Simulation summary

| compound | space group | system | method | remark | result |
|---|---|---|---|---|---|
| ZnIr2Fe | P4/mmm | +1% biaxial strain in the (001) plane | optB88-vdW | - | net magnetic moment 0.00 μB/atom |
| Sn3BaO4 | P-62c | - | r2SCAN meta-GGA | - | bulk modulus 41 GPa |
| CrKS2O8 | P-3 | - | PBEsol+U | doubtful | hole mass (harmonic mean over directions) 3.673 m_e |
| SnFeAgSe4 | Imma | - | HSE06 hybrid DFT | - | volume 23.0 Å³/atom |